DFT results

r²SCAN+rVV10//rev-vdW-DF2 predicts that Ru(dmbd)(CO)3 adsorbed on Ru(0001) precovered with 7.5 O per nm² (1.59 nm² cell, dmbd: 2,3-dimethylbutadiene) (remark: the same calculation in rev-vdW-DF2 missed its lab check on clean surfaces; an adsorbed state may be short-lived) has a surface binding energy of the adsorbate, E$_{b}$ (negative if bound) of -2.98 eV.
r²SCAN-D4//ωB97X-D3(BJ) predicts that the gas-phase dissociative ionization e⁻ + PH2(OH) → PH(OH)⁺ + H + 2 e⁻ (remark: not checked against measurements) has a thermochemical threshold at 0 K of 11.64 eV.